We ran r2SCAN on strontium pyroantimonate weberite (-2.4% (001) biaxial strain, out-of-plane dimension fixed) and found that its lowest optical phonon at the zone centre (negative if imaginary) is 63.91 cm⁻¹, its mean electronic relative permittivity is 3.622 and its long-wavelength refractive index (mean over directions) is 1.903. We ran PBEsol on Ti4AuSnC2 (P-6m2) (on the lattice of V4AuSnC2) (remark: doubtful) and found that its electron-phonon coupling constant λ is 0.518. When SiGe3 (R3m) (-1.5% biaxial strain in the (0001) plane) is calculated with MACE-MPA-0 (machine-learned potential) (remark: without LO-TO splitting), the highest zone-center phonon frequency is 345 cm⁻¹. When ordered ZnGa0.5Al0.5 (C2/m) is calculated with HSE06 (remark: without LO-TO splitting), the highest zone-center phonon frequency is 250 cm⁻¹. When Sc2PbSb (R-3m) is calculated with MACE-MPA-0 (machine-learned potential), the volume is 26.0 Å³ per atom. When PbAg2S2 (P-3m1) is calculated with r2SCAN, the elastic Debye temperature is 204.9 K. When Ag2Cu5 (I4/mmm) is calculated with MACE-MPA-0 (machine-learned potential), the bulk modulus is 110 GPa. We ran PBEsol on MgBeZn4Te6 (P3m1) and found that its lowest optical phonon at the zone centre (negative if imaginary) is 23.93 cm⁻¹, its mean electronic relative permittivity is 8.170, its mean lattice thermal conductivity at 300 K is 9.952 W/(m K), its lattice thermal conductivity across the c axis at 300 K is 11.45 W/(m K), its mean lattice thermal conductivity at 300 K with a single isotope of each element is 10.32 W/(m K) and its long-wavelength refractive index (mean over directions) is 2.858. When ZrHfGe2O8 (Immm) (P = 5 GPa) is calculated with SG4, the calculated band gap is 1.59 eV. We ran HSE06 on CsH2N (Cm) and found that its volume is 19.7 Å³ per atom. We ran vdW-DF-cx on Ta3Ir2NiZnAl2 (Amm2) and found that its volume is 15.0 Å³ per atom. We ran PBEsol+SOC on Zr2MoSi6 (C222) (remark: doubtful: it includes the strain energy of another functional's geometry) and found that its formation energy is -0.60 eV per atom. We ran PBEsol on AuCu (R-3m) and found that its transverse speed of sound in a polycrystal is 1.585 km/s and its elastic Debye temperature is 219.2 K. We ran SevenNet-0 (machine-learned potential) on BaGaGeF (P4/nmm) (remark: without LO-TO splitting) and found that its highest zone-center phonon frequency is 231 cm⁻¹. We ran SevenNet-0 (machine-learned potential) on CoNiCu (P4mm) (remark: without LO-TO splitting) and found that its highest zone-center phonon frequency is 258 cm⁻¹. When TaVMoRu (P4mm) is calculated with LDA, the formation energy is -0.27 eV per atom. We ran r2SCAN on MgSnP2O8 (C2/m) (-1.5% (100) biaxial strain, out-of-plane dimension fixed) (remark: without LO-TO splitting) and found that its highest zone-center phonon frequency is 1261 cm⁻¹. We ran r2SCAN on BaSrNi2Ru2Ge4 (C222) (in the unit cell of BaCaNi2Ru2Ge4) and found that its density of states within about 0.2 eV of the Fermi level is 0.368 states/eV per atom. When CaCuAl (P-62m) is calculated with HSE06, the formation energy is -0.23 eV per atom. When TaCuNi (P63/mmc) is calculated with PBEsol, the volume is 13.2 Å³ per atom. When Cd3Hg2S3Se2 (R3m) is calculated with PBEsol, the elastic constant C44 is 13.84 GPa, the Poisson's ratio (Hill average) is 0.373, the longitudinal speed of sound in a polycrystal is 3.534 km/s, the transverse speed of sound in a polycrystal is 1.589 km/s and the elastic Debye temperature is 179.1 K. When InGaAl4N3P3 (Cm) (uniaxially strained by +1.5% along [100]) is calculated with r2SCAN, the longest distance from In to its first shell of neighbours is 2.518 Å and the mean transverse strain is -0.394 %. We ran r2SCAN on CaSb2SnO6 (R3) (remark: doubtful) and found that its bulk modulus is 68 GPa. We ran r2SCAN on MgHg2ZnTeS3 (Cm) and found that its formation energy is -0.68 eV per atom. When RbNa2AgO2 (Pnnm) (in the unit cell of RbNa2AuO2) is calculated with MACE-MPA-0 (machine-learned potential), the lowest optical phonon at the zone centre (negative if imaginary) is 41.08 cm⁻¹. We ran r2SCAN on BaCaNi (P21/m) (uniaxially strained by +2% along [100]) and found that its energy relative to the unstrained cell is 0.440 meV/atom and its uniaxial stress, positive in tension is 0.202 GPa. We ran PBEsol on BeLiVO4 (I-4) and found that its mean electron effective mass is 3.61 electron masses. When CdI2-type vanadium(II) iodide (+3% axial strain along [1-100] at fixed cross-section) is calculated with r²SCAN+D3(BJ), the net magnetic moment is 1.00 μB per atom. We ran PET-OMat-S (machine-learned potential) on ZrRuSi2 (R-3m) and found that its elastic constant C44 is 74.16 GPa, its Poisson's ratio (Hill average) is 0.330, its longitudinal speed of sound in a polycrystal is 6.043 km/s, its transverse speed of sound in a polycrystal is 3.042 km/s and its elastic Debye temperature is 404.2 K. When TiVN (P4/mmm) (in the unit cell of TiTaN) is calculated with r2SCAN, the resistivity times mean free path, ρλ (in the basal plane) is 15.96 10⁻¹⁶ Ω m² and the resistivity times mean free path, ρλ (along c) is 23.07 10⁻¹⁶ Ω m². When CaZrSb2 (Cm) is calculated with r2SCAN, the lattice constant a is 7.310 Å, the lattice constant b is 4.218 Å, the lattice constant c is 7.845 Å, the density is 5.413 g/cm³, the mean distance to the nearest neighbour is 2.998 Å and the mean distance from Zr to its 6 nearest neighbours is 2.950 Å. We ran PBEsol+U+D3(BJ) on Cd2BiSbO6 (R-3) (remark: doubtful) and found that its mean electron effective mass is 0.79 electron masses.